{"compound": "Al-terminated Al3Ti(110) with 15.0 F per nm² preadsorbed plus a further adsorbed F atom", "system": "1.4 nm² surface supercell", "method": "rev-vdW-DF2", "remark": "the surface itself rearranges; the layer rearranges into a higher form than its reference, and a lower one may exist; an adsorbed state may be short-lived; the layer has a lower arrangement that the search missed; may include a further rebuilding of the surface", "d_min(F–Al), adsorbate F to surface Al [Å]": 1.82}